formula  theory  conduction band step from the bottom layer to the top layer [eV]
PtTeS/PtTeSe vdW heterojunction  r²SCAN+rVV10 with HSE06 band edges  -0.571
lanthanum oxychloride/zirconium disulfide vdW heterojunction  r²SCAN+rVV10 with HSE06 band edges  2.87